## tetragonal MnAu4CuGa2 (space group P4/mmm), with the lattice vectors of MnRh4CuGa2
DFT (LDA) results
net spin moment: 0.40 μB per atom

## trigonal Cd2HgS3 (space group P3m1)
LDA (VWN) results
theoretical VBM–CBM gap: 0.16 eV

## Ni8Bi2P (space group Immm)
PBEsol+DMFT results
maximum dynamically screened moment of a d shell in the paramagnetic state: 0.156 μ_B
largest instantaneous d-electron local moment: 0.985 μ_B
quasiparticle mass renormalization: 1.518

## cubic Na2LiNiH6 (space group Fm-3m)
DFT-r2SCAN results
atomic volume: 8.7 A^3/atom